Relaxed structures from a DFT study of the etch step (*N)2(*NH)Hf(NH2) + HF(g) → (*N)2(*NH)HfF + NH3(g) (HF replacing NH2; Hf in place of the reacting Si atom; the site also has a dative bond to *NH) on β-Si3N4(0001) with 6.0 NH2 and 6.0 NH per nm²

They can include metastable forms, forms that only their symmetry keeps from distorting, and reference structures, such as a clean host or a free molecule. Many lattices were held, and may come from another functional. Learned potentials proposed many of the starting structures, and made any amorphous part.

A slab (1 F, 43 H, 1 Hf, 68 N and 44 Si atoms), relaxed in r2SCAN+rVV10 with the first 60 atoms held:
157
Lattice="13.1581 0 0 -6.5791 11.3953 0 0 0 25" pbc="T T F"
H 10.907 0.976 6
H 6.859 1.361 6
H 1.971 1.461 6
H 4.328 4.775 6
H 0.28 5.159 6
H 8.55 5.26 6
H -2.251 8.573 6
H 6.859 8.958 6
H 1.971 9.058 6
H 4.546 1.866 6.36
H -0.657 2.727 6.36
H 9.269 3.005 6.359
H -2.033 5.664 6.36
H 5.922 6.525 6.36
H 2.689 6.803 6.359
H 4.546 9.463 6.36
H -0.657 10.323 6.36
H -3.89 10.602 6.359
N 8.772 0 7.197
Si 10.487 0.212 7.197
Si 7.731 1.379 7.197
Si 1.52 2.207 7.197
N -0.203 2.392 7.197
N 4.609 2.426 7.197
N 8.752 2.779 7.197
N 2.193 3.798 7.197
Si 3.908 4.011 7.197
Si 1.152 5.177 7.197
Si 8.099 6.006 7.197
N -1.97 6.225 7.197
N 6.376 6.191 7.197
N 2.173 6.577 7.197
N -4.386 7.597 7.197
Si -2.672 7.809 7.197
Si 7.731 8.975 7.197
Si 1.52 9.804 7.197
N -0.203 9.989 7.197
N 4.609 10.023 7.197
N -4.406 10.375 7.197
N 4.386 0 8.649
N 10.985 1.02 8.649
N 1.97 1.372 8.649
N 6.783 1.406 8.649
Si 5.059 1.591 8.649
Si -1.152 2.42 8.649
Si 9.251 3.586 8.649
N -2.193 3.799 8.649
N 4.406 4.818 8.649
N 0.203 5.205 8.649
N 8.549 5.171 8.649
Si -1.52 5.389 8.649
Si 5.427 6.218 8.649
Si 2.672 7.384 8.649
N 4.386 7.597 8.649
N -2.173 8.617 8.649
N 1.97 8.969 8.649
N 6.782 9.003 8.649
Si 5.059 9.188 8.649
Si -1.152 10.017 8.649
Si -3.908 11.183 8.649
N 8.764 0.02 10.141
Si 10.491 0.214 10.108
Si 7.726 1.41 10.113
Si 1.51 2.207 10.095
N -0.219 2.397 10.107
N 4.61 2.413 10.099
N 8.754 2.808 10.106
N 2.197 3.804 10.145
Si 3.914 4.004 10.11
Si 1.159 5.191 10.114
Si 8.084 5.996 10.103
N -1.952 6.21 10.099
N 6.361 6.191 10.093
N 2.183 6.596 10.1
N 8.771 7.578 10.132
Si -2.667 7.79 10.097
Si 7.737 8.961 10.094
Si 1.518 9.818 10.096
N -0.205 9.981 10.085
N 4.612 10.019 10.091
N -4.358 10.313 10.057
N 2.013 1.292 11.417
Si 5.033 1.561 11.548
N -2.17 8.601 11.547
Si -1.14 9.98 11.539
Si -3.875 11.149 11.475
N 10.983 1.014 11.565
N 6.766 1.455 11.578
Si -1.137 2.406 11.596
Si 9.26 3.618 11.567
N 4.434 4.794 11.575
N 0.231 5.223 11.58
N 8.54 5.192 11.567
Si -1.491 5.391 11.567
Si 5.422 6.219 11.557
Si 2.671 7.421 11.553
N 4.393 7.61 11.641
N 1.963 8.996 11.552
N 6.805 9.058 11.557
Si 5.078 9.203 11.555
N -2.168 11.352 11.612
N -2.178 3.804 11.665
N 4.335 2.35 12.938
N -2.024 6.271 12.935
N 6.442 6.279 12.924
N 2.167 6.582 12.949
N -0.149 10.001 12.93
N 4.555 10.065 12.935
Si 10.466 0.24 13.027
Si 7.722 1.387 13.022
N -0.168 2.357 13.013
N 8.749 2.75 12.953
Si 8.135 6.073 13.008
Si -2.67 7.848 13.02
Si 7.725 9.046 13.03
Si 1.545 9.814 13.019
N -4.435 10.47 12.968
Si 3.919 4.051 13.058
Si 1.154 5.199 13.06
N 8.752 0.016 13.182
N -4.38 7.677 13.171
Hf 1.798 1.922 13.336
N 2.244 3.913 13.316
H 9.517 2.669 13.624
H -2.427 5.643 13.632
H 2.921 6.555 13.633
H 6.101 6.967 13.597
H 4.171 9.427 13.632
H -0.563 10.598 13.641
H -0.51 3.075 13.66
H -3.677 10.391 13.651
H 4.761 1.945 13.772
N 6.703 1.419 14.436
N 4.574 4.809 14.444
N 0.125 5.145 14.444
N 8.693 5.248 14.419
N -2.227 8.755 14.422
N 2.1 9.004 14.439
N 6.728 8.956 14.436
N 10.86 1.128 14.453
H 8.442 4.274 14.522
H 5.536 5.115 14.476
H 11.829 1.356 14.624
H -0.556 5.878 14.575
H 1.784 8.058 14.601
H -1.243 8.876 14.618
H 6.082 9.723 14.575
H 6.446 2.342 14.772
F 2.164 1.238 15.137
H 7.056 0.882 15.218
H 10.391 0.813 15.292
H 4.181 4.566 15.341
H 0.595 4.903 15.307
H 8.607 5.755 15.289
H -2.738 8.506 15.259
H 7.252 8.781 15.284
H 2.09 9.557 15.286

A slab (1 F, 46 H, 1 Hf, 69 N and 44 Si atoms), relaxed in r2SCAN+rVV10 with the first 60 atoms held:
161
Lattice="13.1581 0 0 -6.5791 11.3953 0 0 0 25" pbc="T T F"
H 10.907 0.976 6
H 6.859 1.361 6
H 1.971 1.461 6
H 4.328 4.775 6
H 0.28 5.159 6
H 8.55 5.26 6
H -2.251 8.573 6
H 6.859 8.958 6
H 1.971 9.058 6
H 4.546 1.866 6.36
H -0.657 2.727 6.36
H 9.269 3.005 6.359
H -2.033 5.664 6.36
H 5.922 6.525 6.36
H 2.689 6.803 6.359
H 4.546 9.463 6.36
H -0.657 10.323 6.36
H -3.89 10.602 6.359
N 8.772 0 7.197
Si 10.487 0.212 7.197
Si 7.731 1.379 7.197
Si 1.52 2.207 7.197
N -0.203 2.392 7.197
N 4.609 2.426 7.197
N 8.752 2.779 7.197
N 2.193 3.798 7.197
Si 3.908 4.011 7.197
Si 1.152 5.177 7.197
Si 8.099 6.006 7.197
N -1.97 6.225 7.197
N 6.376 6.191 7.197
N 2.173 6.577 7.197
N -4.386 7.597 7.197
Si -2.672 7.809 7.197
Si 7.731 8.975 7.197
Si 1.52 9.804 7.197
N -0.203 9.989 7.197
N 4.609 10.023 7.197
N -4.406 10.375 7.197
N 4.386 0 8.649
N 10.985 1.02 8.649
N 1.97 1.372 8.649
N 6.783 1.406 8.649
Si 5.059 1.591 8.649
Si -1.152 2.42 8.649
Si 9.251 3.586 8.649
N -2.193 3.799 8.649
N 4.406 4.818 8.649
N 0.203 5.205 8.649
N 8.549 5.171 8.649
Si -1.52 5.389 8.649
Si 5.427 6.218 8.649
Si 2.672 7.384 8.649
N 4.386 7.597 8.649
N -2.173 8.617 8.649
N 1.97 8.969 8.649
N 6.782 9.003 8.649
Si 5.059 9.188 8.649
Si -1.152 10.017 8.649
Si -3.908 11.183 8.649
N 8.766 0.019 10.132
Si 10.491 0.209 10.106
Si 7.727 1.41 10.118
Si 1.505 2.219 10.079
N -0.219 2.402 10.103
N 4.61 2.416 10.097
N 8.754 2.811 10.11
N 2.198 3.808 10.149
Si 3.917 4.003 10.109
Si 1.159 5.195 10.114
Si 8.086 5.997 10.105
N -1.95 6.211 10.099
N 6.359 6.191 10.096
N 2.183 6.599 10.103
N 8.767 7.581 10.13
Si -2.668 7.795 10.106
Si 7.733 8.961 10.1
Si 1.517 9.817 10.097
N -0.204 9.975 10.085
N 4.615 10.014 10.096
N -4.361 10.312 10.05
N 2.002 1.29 11.395
Si -3.856 11.152 11.448
Si 5.047 1.559 11.541
Si -1.141 9.978 11.54
N 10.994 1.004 11.563
N 6.771 1.46 11.579
Si -1.145 2.401 11.586
Si 9.248 3.619 11.579
N 4.432 4.789 11.582
N 0.232 5.208 11.584
N 8.542 5.201 11.572
Si -1.494 5.382 11.563
Si 5.421 6.219 11.557
Si 2.667 7.427 11.558
N -2.176 8.6 11.56
N 1.957 8.998 11.558
N 6.815 9.087 11.579
Si 5.084 9.208 11.567
N -2.162 11.358 11.564
N -2.182 3.795 11.667
N 4.394 7.612 11.651
N 4.308 2.33 12.928
N -2.02 6.251 12.932
N 6.452 6.28 12.919
N 2.171 6.567 12.949
N -0.164 10.029 12.931
Si 10.453 0.243 13.025
N -0.145 2.349 12.992
N 8.733 2.764 12.969
Si 8.151 6.095 13.016
Si 7.761 9.078 13.048
Si 1.522 9.834 13.02
N 4.546 10.06 12.954
N -4.394 10.506 12.96
N 8.75 0.023 13.146
Si 7.706 1.398 13.057
Si 3.923 4.035 13.06
Si 1.153 5.189 13.064
Si -2.645 7.831 13.059
N -4.369 7.702 13.162
Hf 1.802 1.895 13.283
N 2.242 3.89 13.35
H 9.501 2.689 13.639
H -0.457 3.089 13.633
H -2.416 5.621 13.629
H 2.919 6.554 13.64
H 6.057 6.895 13.625
H 4.074 9.429 13.606
H -3.612 10.518 13.628
H -0.676 10.423 13.719
H 4.684 1.877 13.764
N 10.847 1.145 14.439
N 4.584 4.801 14.445
N 0.123 5.128 14.45
N 8.686 5.298 14.438
N 2.083 9.019 14.44
N 6.813 1.524 14.515
H 5.57 5.02 14.487
N -2.081 8.462 14.547
N 6.869 9.173 14.513
H 5.956 9.608 14.511
H 11.809 1.374 14.638
H 8.48 4.328 14.619
H -0.581 5.844 14.568
H 1.752 8.075 14.59
H -1.069 8.432 14.614
H 6.11 0.848 14.812
H 6.515 2.458 14.768
F -2.258 11.368 14.84
H -2.356 9.395 14.858
H 6.974 8.452 15.21
H 1.368 0.033 15.334
H 2.975 0.493 15.294
N 1.964 0.864 15.315
H 10.315 0.915 15.267
H 4.2 4.528 15.338
H 0.612 4.943 15.315
H 8.883 5.844 15.262
H 1.994 9.575 15.282
H 1.811 1.376 16.178

A slab (45 H, 1 Hf, 69 N and 44 Si atoms), relaxed in r2SCAN+rVV10 with the first 60 atoms held:
159
Lattice="13.1581 0 0 -6.5791 11.3953 0 0 0 25" pbc="T T F"
H 10.907 0.976 6
H 6.859 1.361 6
H 1.971 1.461 6
H 4.328 4.775 6
H 0.28 5.159 6
H 8.55 5.26 6
H -2.251 8.573 6
H 6.859 8.958 6
H 1.971 9.058 6
H 4.546 1.866 6.36
H -0.657 2.727 6.36
H 9.269 3.005 6.359
H -2.033 5.664 6.36
H 5.922 6.525 6.36
H 2.689 6.803 6.359
H 4.546 9.463 6.36
H -0.657 10.323 6.36
H -3.89 10.602 6.359
N 8.772 0 7.197
Si 10.487 0.212 7.197
Si 7.731 1.379 7.197
Si 1.52 2.207 7.197
N -0.203 2.392 7.197
N 4.609 2.426 7.197
N 8.752 2.779 7.197
N 2.193 3.798 7.197
Si 3.908 4.011 7.197
Si 1.152 5.177 7.197
Si 8.099 6.006 7.197
N -1.97 6.225 7.197
N 6.376 6.191 7.197
N 2.173 6.577 7.197
N -4.386 7.597 7.197
Si -2.672 7.809 7.197
Si 7.731 8.975 7.197
Si 1.52 9.804 7.197
N -0.203 9.989 7.197
N 4.609 10.023 7.197
N -4.406 10.375 7.197
N 4.386 0 8.649
N 10.985 1.02 8.649
N 1.97 1.372 8.649
N 6.783 1.406 8.649
Si 5.059 1.591 8.649
Si -1.152 2.42 8.649
Si 9.251 3.586 8.649
N -2.193 3.799 8.649
N 4.406 4.818 8.649
N 0.203 5.205 8.649
N 8.549 5.171 8.649
Si -1.52 5.389 8.649
Si 5.427 6.218 8.649
Si 2.672 7.384 8.649
N 4.386 7.597 8.649
N -2.173 8.617 8.649
N 1.97 8.969 8.649
N 6.782 9.003 8.649
Si 5.059 9.188 8.649
Si -1.152 10.017 8.649
Si -3.908 11.183 8.649
N 8.765 0.02 10.139
Si 10.492 0.214 10.108
Si 7.727 1.41 10.112
Si 1.507 2.202 10.1
N -0.22 2.4 10.103
N 4.612 2.414 10.099
N 8.753 2.808 10.105
Si 3.912 4.004 10.111
Si 1.159 5.189 10.116
Si 8.083 5.996 10.103
N -1.95 6.212 10.099
N 6.359 6.19 10.094
N 2.183 6.595 10.099
N 8.771 7.578 10.133
Si -2.667 7.791 10.097
Si 7.738 8.962 10.093
Si 1.517 9.817 10.096
N -0.206 9.982 10.085
N 4.612 10.018 10.091
N -4.352 10.31 10.056
N 2.196 3.801 10.152
N 1.995 1.28 11.421
Si 5.036 1.564 11.547
N -2.169 8.602 11.549
Si -1.139 9.984 11.541
Si -3.877 11.151 11.475
N 10.983 1.016 11.563
N 6.77 1.456 11.578
Si -1.137 2.411 11.591
Si 9.261 3.62 11.564
N 4.429 4.795 11.578
N 0.233 5.226 11.585
N 8.536 5.191 11.567
Si -1.489 5.391 11.567
Si 5.419 6.218 11.556
Si 2.671 7.42 11.552
N 4.393 7.611 11.639
N 1.962 8.995 11.552
N 6.807 9.061 11.559
Si 5.079 9.203 11.554
N -2.168 11.356 11.614
N -2.181 3.808 11.656
N 4.343 2.361 12.929
N -2.027 6.269 12.935
N 6.44 6.279 12.923
N 2.17 6.581 12.948
N -0.15 10.01 12.934
N 4.556 10.064 12.935
Si 10.472 0.243 13.027
Si 7.727 1.392 13.021
N -0.171 2.378 12.997
N 8.757 2.751 12.951
Si 8.132 6.07 13.008
Si -2.672 7.844 13.018
Si 7.728 9.044 13.029
Si 1.546 9.818 13.019
N -4.418 10.46 12.972
Si 3.918 4.054 13.064
Si 1.153 5.201 13.07
N 8.757 0.02 13.187
N -4.382 7.673 13.175
Hf 1.791 1.926 13.349
N 2.245 3.919 13.355
H 9.527 2.673 13.62
H -2.426 5.638 13.63
H 2.926 6.556 13.63
H 6.095 6.964 13.596
H 4.169 9.428 13.632
H -3.63 10.342 13.615
H -0.543 10.642 13.627
H -0.537 3.06 13.665
H 4.699 1.922 13.777
N 6.71 1.415 14.437
N 4.58 4.812 14.449
N 8.687 5.245 14.421
N -2.235 8.752 14.424
N 2.098 9.004 14.439
N 6.733 8.963 14.437
N 10.883 1.123 14.454
H 8.435 4.272 14.532
H 5.543 5.11 14.496
N 0.12 5.172 14.452
H 11.86 1.326 14.619
H -0.556 5.912 14.571
H 1.776 8.058 14.593
H -1.251 8.909 14.599
H 6.09 9.729 14.591
H 6.386 2.331 14.729
H 7.13 0.957 15.238
H 10.423 0.792 15.293
N 2.043 1.171 15.271
H 4.161 4.601 15.342
H 0.584 4.937 15.319
H 8.62 5.758 15.29
H -2.715 8.462 15.267
H 7.237 8.738 15.285
H 2.067 9.555 15.286
H 2.084 0.197 15.543
H 2.125 1.731 16.112

A slab (1 F, 46 H, 1 Hf, 69 N and 44 Si atoms), relaxed in r2SCAN+rVV10 with the first 60 atoms held:
161
Lattice="13.1581 0 0 -6.5791 11.3953 0 0 0 25" pbc="T T F"
H 10.907 0.976 6
H 6.859 1.361 6
H 1.971 1.461 6
H 4.328 4.775 6
H 0.28 5.159 6
H 8.55 5.26 6
H -2.251 8.573 6
H 6.859 8.958 6
H 1.971 9.058 6
H 4.546 1.866 6.36
H -0.657 2.727 6.36
H 9.269 3.005 6.359
H -2.033 5.664 6.36
H 5.922 6.525 6.36
H 2.689 6.803 6.359
H 4.546 9.463 6.36
H -0.657 10.323 6.36
H -3.89 10.602 6.359
N 8.772 0 7.197
Si 10.487 0.212 7.197
Si 7.731 1.379 7.197
Si 1.52 2.207 7.197
N -0.203 2.392 7.197
N 4.609 2.426 7.197
N 8.752 2.779 7.197
N 2.193 3.798 7.197
Si 3.908 4.011 7.197
Si 1.152 5.177 7.197
Si 8.099 6.006 7.197
N -1.97 6.225 7.197
N 6.376 6.191 7.197
N 2.173 6.577 7.197
N -4.386 7.597 7.197
Si -2.672 7.809 7.197
Si 7.731 8.975 7.197
Si 1.52 9.804 7.197
N -0.203 9.989 7.197
N 4.609 10.023 7.197
N -4.406 10.375 7.197
N 4.386 0 8.649
N 10.985 1.02 8.649
N 1.97 1.372 8.649
N 6.783 1.406 8.649
Si 5.059 1.591 8.649
Si -1.152 2.42 8.649
Si 9.251 3.586 8.649
N -2.193 3.799 8.649
N 4.406 4.818 8.649
N 0.203 5.205 8.649
N 8.549 5.171 8.649
Si -1.52 5.389 8.649
Si 5.427 6.218 8.649
Si 2.672 7.384 8.649
N 4.386 7.597 8.649
N -2.173 8.617 8.649
N 1.97 8.969 8.649
N 6.782 9.003 8.649
Si 5.059 9.188 8.649
Si -1.152 10.017 8.649
Si -3.908 11.183 8.649
N 8.766 0.019 10.134
Si 10.491 0.21 10.106
Si 7.724 1.408 10.118
Si 1.509 2.219 10.081
N -0.217 2.397 10.106
N 4.607 2.419 10.093
N 8.752 2.809 10.113
N 2.197 3.81 10.144
Si 3.915 4.007 10.105
Si 1.158 5.196 10.113
Si 8.088 5.995 10.106
N -1.954 6.207 10.099
N 6.362 6.195 10.093
N 2.18 6.601 10.103
N 8.768 7.58 10.132
Si -2.668 7.794 10.108
Si 7.733 8.96 10.1
Si 1.517 9.817 10.097
N -0.204 9.975 10.086
N 4.616 10.016 10.096
N -4.363 10.314 10.052
N 2.025 1.299 11.398
Si 5.032 1.566 11.542
Si -1.141 9.977 11.542
Si -3.854 11.15 11.451
N 10.996 1.002 11.564
N 6.761 1.455 11.577
Si -1.137 2.395 11.593
Si 9.245 3.611 11.588
N 4.422 4.81 11.566
N 0.228 5.208 11.579
N 8.541 5.195 11.574
Si -1.499 5.373 11.56
Si 5.421 6.227 11.551
Si 2.668 7.429 11.556
N 4.394 7.618 11.649
N -2.175 8.597 11.564
N 1.96 9.001 11.558
N 6.817 9.088 11.579
Si 5.086 9.21 11.567
N -2.162 11.357 11.567
N -2.183 3.784 11.673
N 4.323 2.351 12.938
N -2.027 6.237 12.926
N 6.451 6.278 12.913
N 2.166 6.574 12.948
N -0.162 10.027 12.932
Si 10.455 0.239 13.021
Si 7.691 1.385 13.045
N -0.133 2.337 13
N 8.731 2.749 12.984
Si 3.918 4.052 13.039
Si 8.148 6.095 13.014
Si 1.522 9.831 13.022
N 4.55 10.058 12.957
N -4.394 10.504 12.964
N 8.753 0.022 13.149
Si 1.148 5.195 13.057
Si -2.642 7.819 13.061
Si 7.761 9.074 13.05
N -4.367 7.699 13.16
Hf 1.83 1.902 13.289
N 2.239 3.898 13.327
H 9.52 2.645 13.627
H -0.443 3.081 13.637
H -2.423 5.609 13.624
H 2.916 6.55 13.636
H 6.043 6.862 13.637
H 4.078 9.424 13.606
H -3.609 10.493 13.628
H 4.941 2.089 13.724
H -0.685 10.373 13.737
N 10.849 1.146 14.438
N 6.661 1.521 14.42
N 4.564 4.828 14.431
N 0.122 5.128 14.446
N 8.68 5.295 14.435
N 2.084 9.016 14.442
H 5.565 4.965 14.489
N 6.871 9.162 14.515
H 5.965 9.608 14.521
H 11.819 1.373 14.607
H 8.481 4.321 14.597
H -0.588 5.838 14.562
H 1.761 8.069 14.585
N -2.066 8.418 14.554
H -1.056 8.355 14.619
H 6.042 0.779 14.756
H -2.309 9.359 14.874
F -2.176 11.211 14.914
H 6.995 2.091 15.183
H 6.969 8.431 15.203
H 3.123 0.474 15.259
H 10.377 0.836 15.277
N 2.126 0.903 15.317
H 4.18 4.497 15.307
H 0.617 4.954 15.311
H 8.883 5.832 15.263
H 1.985 9.567 15.286
H 1.498 0.102 15.414
H 2.062 1.449 16.17

A slab (45 H, 1 Hf, 69 N and 44 Si atoms), relaxed in r2SCAN+rVV10 with the first 60 atoms held:
159
Lattice="13.1581 0 0 -6.5791 11.3953 0 0 0 25" pbc="T T F"
H 10.907 0.976 6
H 6.859 1.361 6
H 1.971 1.461 6
H 4.328 4.775 6
H 0.28 5.159 6
H 8.55 5.26 6
H -2.251 8.573 6
H 6.859 8.958 6
H 1.971 9.058 6
H 4.546 1.866 6.36
H -0.657 2.727 6.36
H 9.269 3.005 6.359
H -2.033 5.664 6.36
H 5.922 6.525 6.36
H 2.689 6.803 6.359
H 4.546 9.463 6.36
H -0.657 10.323 6.36
H -3.89 10.602 6.359
N 8.772 0 7.197
Si 10.487 0.212 7.197
Si 7.731 1.379 7.197
Si 1.52 2.207 7.197
N -0.203 2.392 7.197
N 4.609 2.426 7.197
N 8.752 2.779 7.197
N 2.193 3.798 7.197
Si 3.908 4.011 7.197
Si 1.152 5.177 7.197
Si 8.099 6.006 7.197
N -1.97 6.225 7.197
N 6.376 6.191 7.197
N 2.173 6.577 7.197
N -4.386 7.597 7.197
Si -2.672 7.809 7.197
Si 7.731 8.975 7.197
Si 1.52 9.804 7.197
N -0.203 9.989 7.197
N 4.609 10.023 7.197
N -4.406 10.375 7.197
N 4.386 0 8.649
N 10.985 1.02 8.649
N 1.97 1.372 8.649
N 6.783 1.406 8.649
Si 5.059 1.591 8.649
Si -1.152 2.42 8.649
Si 9.251 3.586 8.649
N -2.193 3.799 8.649
N 4.406 4.818 8.649
N 0.203 5.205 8.649
N 8.549 5.171 8.649
Si -1.52 5.389 8.649
Si 5.427 6.218 8.649
Si 2.672 7.384 8.649
N 4.386 7.597 8.649
N -2.173 8.617 8.649
N 1.97 8.969 8.649
N 6.782 9.003 8.649
Si 5.059 9.188 8.649
Si -1.152 10.017 8.649
Si -3.908 11.183 8.649
N 8.765 0.02 10.139
Si 10.492 0.214 10.107
Si 7.727 1.41 10.112
Si 1.507 2.202 10.1
N -0.22 2.401 10.102
N 4.612 2.414 10.099
N 8.753 2.809 10.106
Si 3.912 4.004 10.111
Si 1.159 5.189 10.116
Si 8.083 5.996 10.102
N -1.949 6.213 10.099
N 6.359 6.19 10.094
N 2.183 6.595 10.099
N 8.771 7.578 10.133
Si -2.667 7.792 10.097
Si 7.738 8.962 10.093
Si 1.517 9.818 10.095
N -0.205 9.982 10.085
N 4.612 10.018 10.091
N -4.352 10.309 10.056
N 2.196 3.801 10.152
N 1.995 1.279 11.421
Si 5.036 1.563 11.547
N -2.169 8.602 11.549
Si -1.139 9.983 11.54
Si -3.877 11.151 11.475
N 10.984 1.016 11.562
N 6.77 1.454 11.578
Si -1.138 2.412 11.589
Si 9.261 3.62 11.565
N 4.429 4.795 11.579
N 0.234 5.225 11.586
N 8.536 5.191 11.567
Si -1.488 5.391 11.567
Si 5.419 6.218 11.556
Si 2.671 7.421 11.552
N 4.393 7.611 11.639
N 1.963 8.996 11.552
N 6.807 9.062 11.558
Si 5.079 9.203 11.554
N -2.168 11.355 11.613
N -2.181 3.808 11.656
N 4.342 2.359 12.93
N -2.025 6.27 12.936
N 6.441 6.279 12.923
N 2.17 6.582 12.948
N -0.149 10.008 12.933
N 4.556 10.064 12.935
Si 10.473 0.243 13.026
Si 7.727 1.391 13.021
N -0.17 2.38 12.995
N 8.756 2.751 12.952
Si 8.133 6.07 13.009
Si -2.671 7.845 13.018
Si 7.728 9.044 13.029
Si 1.547 9.818 13.018
N -4.418 10.46 12.972
Si 3.919 4.053 13.065
Si 1.154 5.201 13.07
N 8.758 0.02 13.185
N -4.381 7.674 13.175
Hf 1.789 1.926 13.348
N 2.247 3.92 13.356
H 9.526 2.673 13.621
H -2.423 5.639 13.632
H 2.924 6.56 13.632
H 6.094 6.962 13.598
H 4.169 9.429 13.632
H -3.629 10.342 13.615
H -0.544 10.634 13.63
H -0.539 3.058 13.665
H 4.699 1.92 13.777
N 6.713 1.407 14.439
N 8.687 5.247 14.422
N -2.233 8.754 14.424
N 2.098 9.006 14.441
N 6.734 8.964 14.438
N 10.885 1.124 14.453
H 8.434 4.274 14.534
N 4.586 4.808 14.451
H 5.551 5.099 14.493
N 0.122 5.172 14.454
H 11.863 1.322 14.619
H -0.553 5.914 14.573
H 1.774 8.063 14.6
H -1.248 8.906 14.598
H 6.088 9.726 14.593
H 6.383 2.32 14.736
H 7.138 0.947 15.235
H 10.424 0.794 15.291
N 2.022 1.17 15.272
H 4.175 4.583 15.344
H 0.588 4.938 15.319
H 8.622 5.76 15.29
H -2.713 8.47 15.268
H 7.24 8.741 15.286
H 2.074 9.562 15.285
H 2.063 0.195 15.54
H 2.096 1.728 16.115

A slab (1 F, 46 H, 1 Hf, 69 N and 44 Si atoms), relaxed in r2SCAN+rVV10 with the first 60 atoms held:
161
Lattice="13.1581 0 0 -6.5791 11.3953 0 0 0 25" pbc="T T F"
H 10.907 0.976 6
H 6.859 1.361 6
H 1.971 1.461 6
H 4.328 4.775 6
H 0.28 5.159 6
H 8.55 5.26 6
H -2.251 8.573 6
H 6.859 8.958 6
H 1.971 9.058 6
H 4.546 1.866 6.36
H -0.657 2.727 6.36
H 9.269 3.005 6.359
H -2.033 5.664 6.36
H 5.922 6.525 6.36
H 2.689 6.803 6.359
H 4.546 9.463 6.36
H -0.657 10.323 6.36
H -3.89 10.602 6.359
N 8.772 0 7.197
Si 10.487 0.212 7.197
Si 7.731 1.379 7.197
Si 1.52 2.207 7.197
N -0.203 2.392 7.197
N 4.609 2.426 7.197
N 8.752 2.779 7.197
N 2.193 3.798 7.197
Si 3.908 4.011 7.197
Si 1.152 5.177 7.197
Si 8.099 6.006 7.197
N -1.97 6.225 7.197
N 6.376 6.191 7.197
N 2.173 6.577 7.197
N -4.386 7.597 7.197
Si -2.672 7.809 7.197
Si 7.731 8.975 7.197
Si 1.52 9.804 7.197
N -0.203 9.989 7.197
N 4.609 10.023 7.197
N -4.406 10.375 7.197
N 4.386 0 8.649
N 10.985 1.02 8.649
N 1.97 1.372 8.649
N 6.783 1.406 8.649
Si 5.059 1.591 8.649
Si -1.152 2.42 8.649
Si 9.251 3.586 8.649
N -2.193 3.799 8.649
N 4.406 4.818 8.649
N 0.203 5.205 8.649
N 8.549 5.171 8.649
Si -1.52 5.389 8.649
Si 5.427 6.218 8.649
Si 2.672 7.384 8.649
N 4.386 7.597 8.649
N -2.173 8.617 8.649
N 1.97 8.969 8.649
N 6.782 9.003 8.649
Si 5.059 9.188 8.649
Si -1.152 10.017 8.649
Si -3.908 11.183 8.649
N 8.764 0.021 10.138
Si 10.49 0.214 10.107
Si 7.724 1.411 10.12
Si 1.507 2.212 10.087
N -0.22 2.403 10.105
N 4.609 2.41 10.104
N 8.753 2.81 10.108
N 2.196 3.804 10.146
Si 3.916 4.003 10.11
Si 1.158 5.193 10.114
Si 8.085 5.996 10.103
N -1.953 6.211 10.1
N 6.362 6.193 10.091
N 2.183 6.595 10.1
N 8.771 7.58 10.133
Si -2.667 7.792 10.097
Si 7.737 8.961 10.094
Si 1.519 9.817 10.096
N -0.205 9.98 10.083
N 4.614 10.02 10.091
N -4.354 10.311 10.056
N 1.999 1.282 11.407
N -2.169 8.603 11.548
N 1.967 8.992 11.548
Si -1.132 9.98 11.542
Si -3.867 11.146 11.471
N 10.991 1.013 11.562
N 6.768 1.458 11.587
Si 5.04 1.564 11.561
Si -1.144 2.408 11.589
Si 9.252 3.616 11.574
N 4.429 4.801 11.57
N 0.227 5.225 11.582
N 8.542 5.196 11.568
Si -1.496 5.391 11.569
Si 5.421 6.222 11.552
Si 2.676 7.42 11.553
N 4.396 7.615 11.637
N 6.81 9.072 11.561
Si 5.08 9.207 11.557
N -2.164 11.353 11.613
N -2.183 3.804 11.669
N 4.317 2.352 12.932
N -2.029 6.268 12.942
N 6.442 6.29 12.914
N -0.146 9.997 12.933
N 4.566 10.069 12.94
Si 10.465 0.243 13.023
N -0.158 2.362 13.002
N 8.736 2.753 12.956
Si 8.131 6.075 13.009
N 2.177 6.579 12.951
Si -2.669 7.848 13.019
Si 7.728 9.05 13.033
Si 1.551 9.816 13.014
N -4.415 10.482 12.984
Si 7.712 1.386 13.051
Si 3.925 4.059 13.059
Si 1.155 5.206 13.057
N 8.762 0.016 13.163
N -4.38 7.681 13.172
Hf 1.8 1.934 13.296
N 2.235 3.906 13.3
H 9.489 2.702 13.644
H -0.471 3.108 13.635
H -2.448 5.639 13.629
H 2.928 6.544 13.64
H 6.082 6.948 13.605
H 4.154 9.432 13.625
H -3.606 10.31 13.594
H -0.496 10.688 13.599
H 4.625 1.992 13.842
N 10.863 1.136 14.444
N 0.129 5.141 14.447
H 5.546 5.068 14.403
N 8.679 5.25 14.423
N -2.244 8.777 14.415
N 2.121 9.009 14.431
N 6.742 8.973 14.441
N 6.759 1.265 14.469
H 8.369 4.293 14.539
N 4.566 4.817 14.452
H 11.825 1.385 14.617
H -0.563 5.87 14.554
H 1.804 8.065 14.601
H -1.263 8.976 14.562
H 6.051 9.695 14.595
H 6.082 1.901 14.882
H 7.168 0.705 15.203
H 10.369 0.87 15.284
H 4.402 4.219 15.263
H 0.639 4.989 15.309
H 8.579 5.77 15.285
H -2.684 8.456 15.269
H 7.205 8.692 15.294
H 2.102 9.566 15.275
N 2.16 1.22 15.396
H 2.14 0.213 15.529
H 3.218 1.617 15.634
F 4.391 2.181 15.755
H 1.549 1.617 16.106
